Simulation summary

| crystal | space group | functional | remark | result | measured |
|---|---|---|---|---|---|
| CaGe | Cmcm | DFT-PBE | doubtful | mean magnitude of the group velocity on the Fermi surface 3.814 10⁵ m/s | - |
| InAlNSb | No. 160 | DFT-PBE | doubtful | mean magnitude of the group velocity on the Fermi surface 4.350 10⁵ m/s | - |
| TiS | P-6m2 | DFT-PBE | - | mean magnitude of the group velocity on the Fermi surface 2.254 10⁵ m/s | - |
| MgZnSe$_2$ | No. 123 | DFT-PBEsol | - | mean magnitude of the group velocity on the Fermi surface 3.555 10⁵ m/s | - |
| delafossite PdCoO$_2$ | No. 166 | DFT-PBEsol | - | mean magnitude of the group velocity on the Fermi surface 5.238 10⁵ m/s | - |
| NaCl-type CeS | - | DFT-PBE | - | mean magnitude of the group velocity on the Fermi surface 1.227 10⁵ m/s | - |
| rock-salt EuO | - | DFT-r2SCAN | - | mean magnitude of the group velocity on the Fermi surface 1.542 10⁵ m/s; maximum spin magnetic moment on a single atom 6.609 μB | ordered moment 6.9 μB (rock salt, for Eu) |
| Au | No. 229 | PBE+rVV10L | - | mean magnitude of the group velocity on the Fermi surface 14.10 10⁵ m/s | - |